BaWTeO5F2 (space group P21/c); DFT-r2SCAN; mean phonon frequency (Ba) 84 cm-1; mean phonon frequency (W) 193 cm-1; mean phonon frequency (Te) 187 cm-1; mean phonon frequency (O) 451 cm-1; mean phonon frequency (F) 270 cm-1
K2Pb2Ge2O7 (space group P-3); DFT-r2SCAN; mean phonon frequency (K) 120 cm-1; mean phonon frequency (Pb) 90 cm-1; mean phonon frequency (Ge) 294 cm-1; mean phonon frequency (O) 414 cm-1
Ba3TaAs3O (space group Pnma); r²SCAN+rVV10; mean phonon frequency (Ba) 88 cm-1; mean phonon frequency (Ta) 156 cm-1; mean phonon frequency (As) 141 cm-1; mean phonon frequency (O) 414 cm-1
La3ScO6 (space group No. 36); DFT-r2SCAN; mean phonon frequency (La) 138 cm-1; mean phonon frequency (Sc) 316 cm-1; mean phonon frequency (O) 352 cm-1
In4GeS3 (space group No. 139); DFT-r2SCAN; mean phonon frequency (In) 91 cm-1; mean phonon frequency (Ge) 137 cm-1; mean phonon frequency (S) 168 cm-1
Hg2As3Br (space group C2/c); r²SCAN+rVV10; mean phonon frequency (Hg) 67 cm-1; mean phonon frequency (As) 179 cm-1; mean phonon frequency (Br) 76 cm-1
Sc3N2 (space group P-3m1); DFT-r2SCAN; mean phonon frequency (Sc) 262 cm-1; mean phonon frequency (N) 465 cm-1
Zr3TaC4 (space group Cmmm); DFT-r2SCAN; mean phonon frequency (Zr) 221 cm-1; mean phonon frequency (Ta) 138 cm-1; mean phonon frequency (C) 550 cm-1
alpha-HIO3; r²SCAN+rVV10; mean phonon frequency (H) 1577 cm-1; mean phonon frequency (I) 189 cm-1; mean phonon frequency (O) 412 cm-1
CuCrZrS4 (space group Cm); DFT-r2SCAN; mean phonon frequency (Cu) 120 cm-1; mean phonon frequency (Cr) 211 cm-1; mean phonon frequency (Zr) 147 cm-1; mean phonon frequency (S) 259 cm-1
TaF5 (space group C2/m); r²SCAN+rVV10; mean phonon frequency (Ta) 177 cm-1; mean phonon frequency (F) 330 cm-1
Tl2GeSe3 (space group P-1); r²SCAN+rVV10; mean phonon frequency (Tl) 40 cm-1; mean phonon frequency (Ge) 200 cm-1; mean phonon frequency (Se) 121 cm-1
U2ZrS5 (space group No. 62); DFT-r2SCAN; mean phonon frequency 190 cm-1; Debye temperature of the mean phonon frequency 365 K; widest phonon gap 9 cm-1; zero point energy 35.4 meV/atom; isochoric specific heat at 298 K 0.253 J/(g K)
SrCo6O11 (space group No. 194); r²SCAN+U; mean phonon frequency (Sr) 129 cm-1; mean phonon frequency (Co) 327 cm-1; mean phonon frequency (O) 507 cm-1
MgHgSe2 (space group No. 8); r²SCAN+rVV10; mean phonon frequency (Mg) 222 cm-1; mean phonon frequency (Hg) 64 cm-1; mean phonon frequency (Se) 136 cm-1
BeP2O6 (space group No. 14); DFT-r2SCAN; mean phonon frequency (Be) 657 cm-1; mean phonon frequency (P) 654 cm-1; mean phonon frequency (O) 554 cm-1
Er2Si2O7 (space group C2/m); DFT-r2SCAN; mean phonon frequency (Er) 142 cm-1; mean phonon frequency (Si) 592 cm-1; mean phonon frequency (O) 495 cm-1
Ca4BiNTe (space group No. 63); r²SCAN+rVV10; mean phonon frequency (Ca) 178 cm-1; mean phonon frequency (Bi) 75 cm-1; mean phonon frequency (N) 380 cm-1; mean phonon frequency (Te) 88 cm-1
sodalite (Na4Al3Si3O12Cl); DFT-r2SCAN; mean phonon frequency (Na) 178 cm-1; mean phonon frequency (Al) 497 cm-1; mean phonon frequency (Si) 603 cm-1; mean phonon frequency (O) 513 cm-1; mean phonon frequency (Cl) 122 cm-1
BaEu2ZnO5 (space group No. 62); DFT-r2SCAN; mean phonon frequency 251 cm-1; Debye temperature of the mean phonon frequency 481 K; widest phonon gap 0 cm-1; zero point energy 46.6 meV/atom; isochoric specific heat at 298 K 0.331 J/(g K)
Tl2Au4S3 (space group No. 59); DFT-r2SCAN; mean phonon frequency (Tl) 42 cm-1; mean phonon frequency (Au) 78 cm-1; mean phonon frequency (S) 275 cm-1
HgCdTe2 (space group No. 31); r²SCAN+rVV10; mean phonon frequency (Hg) 58 cm-1; mean phonon frequency (Cd) 94 cm-1; mean phonon frequency (Te) 107 cm-1
Ba2CaCu2ZnO6 (space group No. 123); DFT-r2SCAN; mean phonon frequency (Ba) 107 cm-1; mean phonon frequency (Ca) 217 cm-1; mean phonon frequency (Cu) 223 cm-1; mean phonon frequency (Zn) 176 cm-1; mean phonon frequency (O) 355 cm-1
KYbSiS4 (space group No. 4); DFT-r2SCAN; mean phonon frequency (K) 92 cm-1; mean phonon frequency (Yb) 90 cm-1; mean phonon frequency (Si) 391 cm-1; mean phonon frequency (S) 235 cm-1